Computed values

HSE06 ΔSCF on r2SCAN geometries gives a pair made of a magnesium dopant on a copper site and a sodium dopant on a copper site in cubic red copper oxide (space group Pn-3m) (charge +1, atom: Na with 4 O at 2.23 to 2.32 Å and 5 Cu at 2.57 to 2.85 Å, part of the defect) (remark: such values missed their lab check, which had only other elements) a Na 1s XPS chemical shift vs. Na on the Cu site (q = 0) of 0.53 eV.
PBEsol ΔSCF on r2SCAN geometries predicts that a pair made of a sodium dopant on a zinc site and a zinc vacancy defect in zincblende zinc monosulfide (space group F-43m) (charge -1, atom: Na with 5 S at 2.61 to 2.89 Å and 2 Zn at 2.97 Å, part of the defect) (remark: such values missed their lab check, which had only other elements) has a Na 1s XPS chemical shift vs. Na on the Zn site (q = -1) of 0.80 eV.